Computed values

| crystal | space group | theory | result |
|---|---|---|---|
| Ti5ZnAl3 | P63/mcm | r2SCAN | average Bader charge of Ti 0.83 e; average Bader charge of Zn -0.67 e; average Bader charge of Al -1.16 e |
| SrCo2Al9 | P6/mmm | r2SCAN | average Bader charge of Sr 1.37 e; average Bader charge of Co -5.25 e; average Bader charge of Al 1.02 e |
| NiMnTe2 | P21/c | r2SCAN+rVV10 | average Bader charge of Ni -0.12 e; average Bader charge of Mn 0.86 e; average Bader charge of Te -0.37 e |
| Co₂CrGe | P4/mmm | r2SCAN | average Bader charge of Co -0.34 e; average Bader charge of Cr 0.72 e; average Bader charge of Ge -0.04 e |
| AgIn4Ga5 | C2 | r2SCAN | average Bader charge of Ag -0.35 e; average Bader charge of In 0.26 e; average Bader charge of Ga -0.14 e |
| K2TiF5 | Pnma | r2SCAN+U | average Bader charge of K 0.90 e; average Bader charge of Ti 2.19 e; average Bader charge of F -0.80 e |
| La₃Mg₂Al₇ | R3̄m | r2SCAN | average Bader charge of La 1.11 e; average Bader charge of Mg 1.40 e; average Bader charge of Al -0.88 e |
| Y₄GaSeS₂ | P2/m | r2SCAN | average Bader charge of Y 1.72 e; average Bader charge of Ga -2.05 e; average Bader charge of Se -1.56 e; average Bader charge of S -1.63 e |
| Rh5Sb | Cmmm | r2SCAN | average Bader charge of Rh -0.14 e; average Bader charge of Sb 0.72 e |
| Y₄GeS₃ | R3̄m | r2SCAN | average Bader charge of Y 1.75 e; average Bader charge of Ge -2.04 e; average Bader charge of S -1.65 e |
| K₂RuCl₄F₂ | C2/m | r2SCAN | average Bader charge of K 0.89 e; average Bader charge of Ru 1.73 e; average Bader charge of Cl -0.56 e; average Bader charge of F -0.64 e |
| Hf₅N₂ | C2/c | r2SCAN | average Bader charge of Hf 0.80 e; average Bader charge of N -2.00 e |
| FrRbTeF₆ | P3 | r2SCAN | average Bader charge of Fr 0.95 e; average Bader charge of Rb 0.92 e; average Bader charge of Te 2.74 e; average Bader charge of F -0.77 e |
| YIrIn₄ | Pmma | r2SCAN | average Bader charge of Y 1.61 e; average Bader charge of Ir -1.50 e; average Bader charge of In -0.03 e |
| C₂₀H₁₆Cl₆N₄O₄ | P1̄ | r2SCAN+rVV10 | average Bader charge of C 0.38 e; average Bader charge of H 0.19 e; average Bader charge of O -1.21 e; average Bader charge of N -1.08 e; average Bader charge of Cl -0.26 e |
| LuMo₂O₇F | P2/c | r2SCAN | average Bader charge of Lu 2.34 e; average Bader charge of Mo 2.82 e; average Bader charge of O -1.03 e; average Bader charge of F -0.79 e |
| Y₅Mg₄In | P4/mmm | r2SCAN | average Bader charge of Y 1.11 e; average Bader charge of Mg -0.93 e; average Bader charge of In -1.82 e |
| Rh₂CuAl₃ | P4/mmm | r2SCAN | average Bader charge of Rh -2.23 e; average Bader charge of Cu -1.34 e; average Bader charge of Al 1.93 e |
| Ce(SO4)(OH) | P21/c | r2SCAN+U | average Bader charge of Ce 2.32 e; average Bader charge of H 0.59 e; average Bader charge of S 4.11 e; average Bader charge of O -1.40 e |
| CsBi₃Se₅ | Pnma | r2SCAN+rVV10 | average Bader charge of Cs 0.81 e; average Bader charge of Bi 1.14 e; average Bader charge of Se -0.84 e |
| Ba₇H₁₂Cl₂ | P6̄ | r2SCAN | average Bader charge of Ba 1.46 e; average Bader charge of H -0.71 e; average Bader charge of Cl -0.83 e |
| KTaV2O8 | Pnma | r2SCAN | average Bader charge of K 0.91 e; average Bader charge of Ta 3.10 e; average Bader charge of V 2.28 e; average Bader charge of O -1.07 e |
| Pd6SnBi | P4/mmm | r2SCAN | average Bader charge of Pd -0.25 e; average Bader charge of Sn 0.87 e; average Bader charge of Bi 0.66 e |
| Hf₆RuSn₂ | P6̄2m | r2SCAN | average Bader charge of Hf 0.98 e; average Bader charge of Ru -2.53 e; average Bader charge of Sn -1.66 e |
| Ba2CuMgNi2F14 | P-1 | r2SCAN+U | average Bader charge of Ba 1.77 e; average Bader charge of Cu 1.70 e; average Bader charge of Mg 1.81 e; average Bader charge of Ni 1.64 e; average Bader charge of F -0.74 e |
| Mg₄ZrNb₃N₈ | R3̄m | r2SCAN | average Bader charge of Mg 1.73 e; average Bader charge of Zr 2.22 e; average Bader charge of Nb 2.14 e; average Bader charge of N -1.95 e |
| RbBaBiBr₆ | P3̄1c | r2SCAN+rVV10 | average Bader charge of Rb 0.86 e; average Bader charge of Ba 1.58 e; average Bader charge of Bi 1.55 e; average Bader charge of Br -0.66 e |
| Ni₃RhIr | P1̄ | r2SCAN | average Bader charge of Ni 0.19 e; average Bader charge of Rh -0.16 e; average Bader charge of Ir -0.41 e |
| Sc₂MgRh₅Si₂ | P4/mbm | r2SCAN | average Bader charge of Sc 1.68 e; average Bader charge of Mg 1.57 e; average Bader charge of Rh -1.32 e; average Bader charge of Si 0.84 e |
| AuSbSe | C2/c | r2SCAN+rVV10 | average Bader charge of Au -0.27 e; average Bader charge of Sb 0.69 e; average Bader charge of Se -0.42 e |
| RbTl₂UCl₆ | R3 | r2SCAN+U | average Bader charge of Rb 0.88 e; average Bader charge of Tl 0.77 e; average Bader charge of U 2.14 e; average Bader charge of Cl -0.76 e |
| CdAu2F8 | P4/mcc | r2SCAN | average Bader charge of Cd 1.59 e; average Bader charge of Au 1.57 e; average Bader charge of F -0.59 e |